Task: estimate the r2SCAN result for Y6NiIn2 [P-62m].
Answer: modulus of rigidity 29.0 GPa, Young's modulus 74.3 GPa, Poisson's ratio 0.28, mass density 5.46 g cm⁻³, bulk modulus (K) 57.1 GPa and elastic anisotropy index Aᵁ 0.26

Task: estimate the r2SCAN+rVV10 result for Bi5Al3Cl12 [R-3c].
Answer: modulus of rigidity 5.5 GPa, Young's modulus 15.1 GPa, Poisson's ratio 0.37, mass density 4.33 g cm⁻³, bulk modulus (K) 20.1 GPa and elastic anisotropy index Aᵁ 2.0

Q: What does r2SCAN+rVV10 give for C14H10CuN6O4 [Cc]?
A: The modulus of rigidity is 5.8 GPa, the Young's modulus is 15.8 GPa, the Poisson's ratio is 0.37, the mass density is 1.73 g cm⁻³, the bulk modulus (K) is 20.3 GPa and the elastic anisotropy index Aᵁ is 1.6.

Q: What does r2SCAN+rVV10 give for C4H12Br4CuN2 [C2/c]?
A: The modulus of rigidity is 5.5 GPa, the Young's modulus is 14.9 GPa, the Poisson's ratio is 0.35, the mass density is 2.74 g cm⁻³, the bulk modulus (K) is 16.0 GPa and the elastic anisotropy index Aᵁ is 1.8.